Calculated properties

[PET-MAD-S 1.6 (machine-learned potential)] tetragonal TiWAl2 [P4/mmm, tetragonal] (remark: without LO-TO splitting): top optical phonon = 330 cm⁻¹